{"compound": "N2H4* → 2 NH2* on CH2CHCH2-precovered Rh(111) (3.0 CH2CHCH2/nm²)", "system": "1.01 nm² cell", "method": "harmonic transition-state theory on r2SCAN+rVV10//rev-vdW-DF2", "remark": "the same calculation in rev-vdW-DF2 missed its lab check on clean surfaces' barriers; the slab's lower magnetic state isn't used", "log10 of the forward rate constant in s⁻¹ (200 °C)": 8.8, "log10 of the forward rate constant in s⁻¹ (300 °C)": 9.4, "log10 of the forward rate constant in s⁻¹ (400 °C)": 9.9, "log10 of the backward rate constant in s⁻¹ (300 °C, per site at unit coverages)": -4.4}